| Formula | Symmetry | Theory | Result |
|---|---|---|---|
| CaLaIr$_2$Ga intermetallic | #44 | r2SCAN | interband ε2 (0.5 eV) 26; interband ε2 (0.75 eV) 37; interband ε2 (1 eV) 30; interband ε2 (1.25 eV) 27; interband ε2 (1.5 eV) 24; interband ε2 (2 eV) 14 |
| thallium gold tin telluride TlAuSnTe$_2$ | #13 | r²SCAN+rVV10 | interband ε2 (0.5 eV) 20; interband ε2 (0.75 eV) 16; interband ε2 (1 eV) 13; interband ε2 (1.25 eV) 12; interband ε2 (1.5 eV) 15; interband ε2 (2 eV) 18 |
| indium sesquitelluride | #164 | r²SCAN+rVV10 | interband ε2 (3 eV) 13; interband ε2 (5 eV) 9.1 |
| strontium copper germanide Sr$_2$Cu$_5$Ge$_3$ | #72 | r2SCAN | interband ε2 (3 eV) 8.2; interband ε2 (5 eV) 6.5 |
| Y3MgAu2 | P4/mmm | r2SCAN | interband ε2 (3 eV) 6.6; interband ε2 (5 eV) 6.1 |
| magnesium rhodium palladium germanide Mg$_4$RhPdGe$_2$ | #187 | r2SCAN | interband ε2 (3 eV) 11; interband ε2 (5 eV) 7.3 |
| Mg$_3$HfZr intermetallic | #186 | r2SCAN | interband ε2 (0.5 eV) 126; interband ε2 (0.75 eV) 84; interband ε2 (1 eV) 55; interband ε2 (1.25 eV) 36; interband ε2 (1.5 eV) 27; interband ε2 (2 eV) 20 |
| Sc$_2$Ni intermetallic | #189 | r2SCAN | interband ε2 (0.5 eV) 32; interband ε2 (0.75 eV) 16; interband ε2 (1 eV) 19; interband ε2 (1.25 eV) 29; interband ε2 (1.5 eV) 22; interband ε2 (2 eV) 16 |